a parallel bilayer of H-WTe2 on HfS2 with its upper layer shifted 5/6 of the cell's long diagonal from AbC CaC stacking (sites lettered from the bottom, anions in capitals, strained to a common lattice, AbC AbA is at 1/3) was studied in r2SCAN+rVV10 (remark: not checked against measurements; rough, as the gap is nearly or fully closed), where its energy relative to AbC AbA stacking equals 46.48 meV per unit cell, its d_int (distance between the layers' facing atomic planes) equals 3.634 Å and its electrostatic potential of the top vacuum region relative to the bottom one equals 283.2 mV.